Calculated properties

At the PBEsol+D3 level, CsGeO6I in P312 shows a CBM effective mass of 0.64 mₑ.
According to r2SCAN meta-GGA, KCN in #62 has a mean atomic volume of 39 Å3/atom.